Compound & Space group & Theory & Result \\
\hline
intermetallic Pd$_4$Au$_5$Ga & C2/m & DFT (r2SCAN) & zz component of the Ga electric-field-gradient tensor in its principal axis system 6.29 ×10²¹ V/m²; Ga-site field-gradient asymmetry parameter 0.41; abs(C$_Q$) for Ga 26.0 MHz; highest ν$_{NQR}$(Ga) 13.4 MHz \\
zirconium ruthenium boride Zr$_2$RuB$_6$ & Pbam & DFT (r2SCAN) & Re(ε) at 633 nm 3.2; imaginary permittivity ε″ at 633 nm 17 \\
MnSn2NbO8 & Cmmm & r2SCAN+U & total magnetic moment per atom 0.00 μB per atom \\
tetragonal Rb2AsBr5 & I4mm, tetragonal & hybrid DFT (HSE06) & computed energy band gap 3.33 eV \\
intermetallic HfRe$_2$ & P6$_3$/mmc & DFT (r2SCAN) & zz component of the Hf electric-field-gradient tensor in its principal axis system -1.96 ×10²¹ V/m²; Hf-site field-gradient asymmetry parameter 0.00; abs(C$_Q$) for Hf 160 MHz; highest ν$_{NQR}$(Hf) 34.2 MHz \\
AgSb3Te4 & I4/mmm & r2SCAN+rVV10 & bulk modulus B$_0$ 57 GPa \\
trigonal Na2RaCoV2O8 & P-3, #147 & hybrid DFT (HSE06) & computed energy band gap 3.72 eV \\
lithium nickel indium fluoride LiNiInF$_6$ & P4$_2$nm & r2SCAN+U & E above hull 8 meV per atom; theoretical density 4.62 g/cm³ \\
lithium thorium tin bromide Li$_2$ThSnBr$_8$ & P$\bar{1}$ & r2SCAN+rVV10 shifted to the HSE06 gap & refractive index at 589 nm in a direction 30° from the b axis 1.97; real part of the refractive index at 589 nm with the electric field 38° off the a axis 2.06; index of refraction at 589 nm for light polarized 11° from the c-axis 2.10 \\
strontium aluminum silicide Sr$_2$Al$_7$Si & P$\bar{4}$m2 & DFT (r2SCAN) & small-sphere absorption in water over the 400–700 nm range 9.2 μm²/μm³; small-sphere absorption in water over the 700–1350 nm range 4.2 μm²/μm³ \\
intermetallic BaMn$_2$Bi$_2$ & I4/mmm & r2SCAN+rVV10 & second-order elastic constant C$_{11}$ 77.6 GPa; second-order elastic constant C$_{12}$ 15.0 GPa; second-order elastic constant C$_{13}$ 28.5 GPa; second-order elastic constant C$_{33}$ 58.3 GPa; second-order elastic constant C$_{44}$ 16.5 GPa; second-order elastic constant C$_{66}$ 19.4 GPa \\
Ta4Fe3 & P6/mmm & DFT (r2SCAN) & L* 81; CIELAB a* 1; CIE 1976 b* coordinate -2; C* value in CIELAB color space 2 \\
LaAlSn & P3m1 & DFT (r2SCAN) & second-order elastic constant C$_{11}$ 136 GPa; second-order elastic constant C$_{12}$ 41.6 GPa; second-order elastic constant C$_{13}$ 39.5 GPa; second-order elastic constant C$_{33}$ 62.0 GPa; second-order elastic constant C$_{44}$ 51.3 GPa; second-order elastic constant C$_{14}$ -13.0 GPa \\
NbNi15Cu4 & P4/mmm & DFT (r2SCAN) & total magnetic moment per atom 0.32 μB per atom \\
calcium palladium phosphide CaPd$_2$P & Cmcm & DFT (r2SCAN) & average atomic basin volume of calcium from Bader analysis 13.0 Å3; average atomic basin volume of palladium from Bader analysis 20.2 Å3; average atomic basin volume of phosphorus from Bader analysis 16.9 Å3 \\
Fr2EuAgBr6 & Fm-3m & hybrid DFT (HSE06) & computed E$_g$^dir 0.69 eV \\